First-principles data

the reaction cyclo[C(CH2CH3)CH2CH2CHCH]* → EtCpH* + H* on Ru/Si-terminated CsCl-type RuSi(110) (EtCpH: 1-ethylcyclopentadiene) was studied in r2SCAN+rVV10//rev-vdW-DF2 (remark: the same calculation in rev-vdW-DF2 missed its lab check), where its Ea from the adsorbed reactant equals 0.77 eV. scission of surface-bound COH into surface-bound OH and a carbon adatom on the Al termination of Al3Ta(110) was studied in rev-vdW-DF2 (remark: this method missed its lab check), where its Ea from the adsorbed reactant equals 0.39 eV.